First-principles data

Crystal; Symmetry; System; Theory; Remark; Result
Mo(110) slab with a p(2×1) array of O adatoms in threefold-coordinated hollows (½ monolayer); -; "C atom (bonded to 3 H and C; C-C 1.53 Å) of intact adsorbed GaEt3, surface concentration Γ = 0.89 nm⁻²"; r2SCAN+rVV10; at best metastable, as a reacted form is lower; "shortest bond length C-H 1.09 Å; longest bond length C-H 1.10 Å; height above the adsorbate-free surface's top heavy atom 2.8 Å"
free pair of neutral boron and gallium atoms; -; b = 0 trajectory on the lowest electronic state found, as a function of relative translational energy; scalar-relativistic ωB97M-V; not checked against measurements; "distance of closest approach (at 1 eV) 1.540 Å; distance of closest approach (at 3 eV) 1.434 Å; distance of closest approach (at 10 eV) 1.237 Å; distance of closest approach (at 30 eV) 0.989 Å; distance of closest approach (at 100 eV) 0.719 Å; distance of closest approach (at 300 eV) 0.522 Å"
bare C54-phase TiSi2(001); -; "surface Ti atom (bonded to 8 Si, and to N of the adsorbate; 0.1 Å above the adsorbate-free surface's top heavy atom; one of 2 alike) beside intact adsorbed Hf(NMe2)4, surface concentration Γ = 0.64 nm⁻²"; r2SCAN+rVV10; "the thin slab distorts; the surface is metastable, as it has a lower form"; "shortest bond length Ti-Si 2.64 Å; longest bond length Ti-Si 2.93 Å; bond length Ti-N (to the adsorbate) 2.11 Å"
a-InGaZnO (In:Ga:Zn = 2:1:1); -; "O atom (bonded to 2 In and 1 Zn; 3.99 Å from the defect) at interstitial H (charge -1; as H on metal; nearest metals Zn at 1.7 Å, In at 2.0 Å, Ga at 2.7 Å, In at 3.2 Å and In at 3.3 Å)"; DFT-r2SCAN; "such values missed their lab check; a learned potential made the glass; usually not the lowest form at this charge; the sign means little, as η is near 1"; "quadrupole coupling C_Q of ¹⁷O 4.96 MHz; field-gradient asymmetry η 0.94"
gaseous NbCl5(NH3)⁺; -; doublet, cation of: amminepentachloroniobium; ωB97X-D3(BJ); -; "Hirshfeld charge on the Nb atom 0.75 e; least positive Hirshfeld charge on one Cl atom -0.04 e; most positive Hirshfeld charge on one Cl atom 0.03 e; Hirshfeld charge on the ammine ligand 0.28 e; Hirshfeld spin population on the Nb atom 0.01; lowest Hirshfeld spin population on one Cl atom 0.00"
gaseous WO2(SiClF2)Cl; -; -; ωB97X-D3(BJ); a species has a lower, rearranged form; dipole moment 2.12 D
orthorhombic La2Al3Ge4; Cmce; crystal structure from r2SCAN, cell edges a, c, b in order of increasing length; HSE06 + Boltzmann transport with a constant mean free path; "the same calculation in r2SCAN missed its lab check; the mean Hall coefficient's sign depends on the scattering that is assumed; so anisotropic that a polycrystal's value can lie far from the mean"; "ordinary weak-field Hall coefficient at 295 K (negative if electron-like) (field along a) -0.522 ×10⁻¹⁰ m³/C; ordinary weak-field Hall coefficient at 295 K (negative if electron-like) (field along b) 3.87 ×10⁻¹⁰ m³/C; ordinary weak-field Hall coefficient at 295 K (negative if electron-like) (field along c) -3.52 ×10⁻¹⁰ m³/C; ordinary weak-field Hall coefficient at 295 K (negative if electron-like) (averaged over directions) -0.060 ×10⁻¹⁰ m³/C"
scission of surface-bound Al(C2H5)2Br into surface-bound Al(C2H5)Br and C2H5 on the Al/Sc termination of Al3Sc(111); -; -; r2SCAN+rVV10//rev-vdW-DF2; this method puts whole depositions too far uphill; reaction energy (each species adsorbed separately) -0.20 eV
free pair of neutral magnesium and chromium atoms; -; pair energy minus the sum of the isolated-atom energies, lowest state found; scalar-relativistic r2SCAN; not checked against measurements; "interaction energy (0.45 Å apart) 830.9 eV; interaction energy (0.5 Å apart) 607.6 eV; interaction energy (0.6 Å apart) 352.4 eV; interaction energy (0.7 Å apart) 223.7 eV; interaction energy (0.8 Å apart) 148.8 eV; interaction energy (0.9 Å apart) 98.70 eV"
polar Pca2₁ phase of ZrO2 with 6.25 cat.% Pb and compensating vacancies on 3.12% of O sites; -; σ = 0, single SQS configuration, Zr30Pb2O62; DFT-PBEsol; not checked against measurements; "Hill bulk modulus 177 GPa; Hill shear modulus 90 GPa"
slab of Pca2_1 Hf0.5Zr0.5O2(001) in contact on both sides with the Si face of short-circuited CoSi2(001) electrodes; -; 8 cation planes thick, ordered alloy, fluorite-type CoSi2 strained to fit the film, abrupt single-domain model, polarization counted from cubic fluorite, with 1 O removed for each outermost cation at its top interface, polarized toward the top interface; LDA on r2SCAN+rVV10 geometries; "not checked against measurements; the electrode is strained by up to 5.1%; includes any change in the interface's reconstruction"; energy change from the stoichiometric interface (relative to O2 at 0 K, uncorrected) 4.90 eV per O removed
cubic CoSi2; Fm-3m; self-supporting film (orientation (110), thickness 0.38 nm), 2 atomic layers thick, [001] transport direction, T = 300 K; RPBE on rescaled r2SCAN geometries; not checked against measurements; "ballistic conductance per width (Fermi level shifted by -0.2 eV) 3.30 G₀/nm; ballistic conductance per width (Fermi level shifted by -0.1 eV) 3.31 G₀/nm; ballistic conductance per width (Fermi level shifted by +0.1 eV) 2.66 G₀/nm; ballistic conductance per width (Fermi level shifted by +0.2 eV) 2.57 G₀/nm"
dissociation of adsorbed CH3CC into adsorbed CH3 and C2 on the Al-terminated RuAl(100) surface; -; -; RPBE//rev-vdW-DF2; not checked against measurements; reaction energy (each species adsorbed separately) 0.27 eV
aqueous cleavage of the B-N bond of B(OH)2-NHBH2 (a cluster model of boron nitride) by OH⁻; -; 3 additional explicit H₂O, etchant at 1 mol L⁻¹, associative reaction path; PBE0-D3(BJ)/SMD//B3LYP-D4; this method missed its lab check; "Gibbs energy of the reactant complex relative to the separated reactants (25 °C) 4.5 kJ/mol; Gibbs energy of the first transition state relative to the separated reactants (B-O forms and H transfer, 25 °C) 46.9 kJ/mol; Gibbs energy of the intermediate relative to the separated reactants (adduct, 25 °C) -2.3 kJ/mol; Gibbs energy of the second transition state relative to the separated reactants (B-N breaks and H transfer, 25 °C) 73.7 kJ/mol; Gibbs energy of the product complex relative to the separated reactants (25 °C) -33.3 kJ/mol"
SiH2SiH2 adsorbed on Si-terminated NiSi2(111); -; -; rev-vdW-DF2; this method missed its lab check; formation energy (against SiH4(g) and H2(g)) -1.01 eV
H diffusion into the Cu(110) surface; -; H at 1.8 at./nm², from its strongest binding site on the surface to its strongest within 2.15 Å below it, uncorrected for tunneling; RPBE + harmonic transition-state theory on rescaled rev-vdW-DF2 geometries and vibrations; -; "log10 of the rate constant in s⁻¹ (200 °C) 3.8; log10 of the rate constant in s⁻¹ (300 °C) 5.4; log10 of the rate constant in s⁻¹ (400 °C) 6.5"
monoclinic AuAl; P2_1/m; vacant Al site, 2e Al sublattice, 1st-neighbour Au at 2.61 Å, β = 92°; r2SCAN + dilute-defect thermodynamics; not checked against measurements; effective formation energy at low temperature (stoichiometric crystal) 0.90 eV
a-InGaZnO4; -; "Ga atom (bonded to 5 O; 3.94 Å from the defect) at interstitial H (charge +1; as a hydroxyl; nearest metals Zn at 2.3 Å, Zn at 2.4 Å, Zn at 2.5 Å, In at 2.5 Å and In at 2.7 Å)"; LAK on r2SCAN geometries; "such values missed their lab check; a learned potential made the glass"; quadrupole coupling C_Q of ⁷¹Ga -18.1 MHz
gas-phase dissociation Cu(acac)(SMe2)⁺ → Cu(SMe2) + acac⁺ (rearranged); -; acac: acetylacetonato; ωB97M-V//ωB97X-D3(BJ); "not checked against measurements; the double hybrid and the other functionals disagree"; dissociation energy at 0 K 5.74 eV
densified non-crystalline SiO2; -; one H2O molecule, saddle-point configuration at one amorphous cell's Si10O10 ring bottleneck, nearest atom 1.91 Å from the center in the gas-free matrix, minimum penetrant–matrix distance H–O 1.69 Å; r2SCAN+rVV10; the glass is a bond-switching model; "Bader charge of the molecule -0.01 e; longest bond length in the molecule 0.970 Å; largest displacement of an atom of the glass 0.48 Å; strain energy of the glass 0.87 eV"
gas-phase reaction GeF4(NHMe2) → GeF4 + HNMe2; -; -; ωB97M-V//PBE0-D3(BJ); not checked against measurements; "bond dissociation enthalpy at 298 K 94.5 kJ/mol; Gibbs energy of reaction at 298 K and 1 bar 46 kJ/mol; Gibbs energy of reaction at 500 K and 1 bar 13 kJ/mol; Gibbs energy of reaction at 700 K and 1 bar -20 kJ/mol"
β-Ga2O3; -; oxygen divacancy, O sites: CN = 3 to Ga, d_avg = 1.87 Å, and CN = 3 to Ga, d_avg = 1.87 Å, M = 1 μB (q = +1), 0 μB (q = 0), metastable at q = +1; DFT-r2SCAN; one charge is never the lowest (negative U); "mass-weighted displacement ΔQ between the charge states (+1/0) 3.23 amu^½ Å; largest displacement of an atom between the charge states (+1/0) 0.23 Å"
AlMeCl2 adsorbed on bare anatase TiO2(101); -; coverage 0.86 per nm², intact; RPBE-D3//r2SCAN+rVV10; "not checked against measurements; counts from the monomer, though the vapour can be largely dimers"; adsorption energy (negative if bound) -2.12 eV
hydroxylated (0001) surface of α-Al2O3 at a bridging OH coverage of 15.3 nm⁻²; -; "band of the Al-O stretch of OH bonded to two Al and Hf (mixed with the motion of the slab's own bonds; bend of OH bonded to two Al; the lower in wavenumber of 2 such; one mode per cell) at the reacting site after the step O-H* + O-HfCl3* → (O)2HfCl2* + HCl (earlier: HfCl4 binds at O-H and loses Cl as HCl), 1.4 nm² per periodic cell"; r2SCAN+rVV10; "the product may have lower forms; less sure, as it couples to atoms that were held"; share of the named motion in the band 27 %
free pair of neutral yttrium and barium atoms; -; lowest-energy state found, classical scattering from the repulsive branch, as a function of c.m. collision energy; scalar-relativistic r2SCAN; not checked against measurements; "momentum-transfer cross section (at 100 eV) 5.92 Å²; momentum-transfer cross section (at 300 eV) 3.63 Å²; momentum-transfer cross section (at 1000 eV) 1.92 Å²; momentum-transfer cross section (at 3000 eV) 1.03 Å²"
formation of CH2* and H* from CH3* on the Mo/N-terminated β-Mo2N(001) slab; -; -; rev-vdW-DF2; this method missed its lab check; activation barrier from the adsorbed reactant 0.64 eV
amorphous In-Ga-Zn oxide (In:Ga:Zn = 1:1:4); -; "Ga atom (bonded to 4 O; 3.19 Å from the defect) at an O vacancy (charge +2; the missing O was bonded to 1 Ga and 3 Zn; nearest metals Zn at 1.8 Å, Zn at 2.3 Å, Zn at 2.3 Å, Ga at 2.3 Å and Ga at 3.2 Å)"; DFT-r2SCAN; "not checked against measurements; a learned potential made the glass; includes a lasting rearrangement of the glass; without the cell's charged background, about 0.2 eV higher per unit of positive charge; with the core hole its sign may differ"; "initial-state Ga 1s binding-energy shift (relative to its element's mean in the defect-free film) -0.28 eV; initial-state Ga 1s binding-energy shift (relative to the same atom without the defect) -0.34 eV"
free pair of neutral zinc and osmium atoms; -; lowest electronic state found, unrestricted calculation; scalar-relativistic r2SCAN; -; expectation value of S² (2.4 Å apart) 6.07
one Ti adatom on free-standing monolayer 1H-MoS2 with two S vacancies, one per face at the closest possible separation, under 2% biaxial tensile strain; -; at the saddle point for penetration through the sheet; r2SCAN+rVV10; -; "distance from the sheet's mid-plane 0.50 Å; Bader charge of Ti 0.89 e; Hirshfeld moment of Ti 0.24 μB; net spin moment 0 μB; shortest Ti-Mo distance 2.18 Å; shortest Ti-S distance 2.52 Å"
wurtzite Al0.75Sc0.25N co-doped with Zn (8.33% of cation sites) and Zr (8.33% of cation sites); -; σ = 0, single SQS configuration, Al28Sc12Zr4Zn4N48; r2SCAN+rVV10; this method missed its lab check; "optical permittivity perpendicular to c 5.28; optical permittivity along c 5.56"
gaseous BH2(tBu); -; name: (tert-butyl)borane; B2GP-PLYP-D3(BJ)//ωB97X-D3(BJ); not checked against measurements; adiabatic ionization energy (the cation is rearranged) 9.14 eV
gaseous HfCp2; -; name: bis(cyclopentadienyl)hafnium; ωB97M-V without VV10//ωB97X-D3(BJ); a ground state's spin is unsure; dipole moment 0.17 D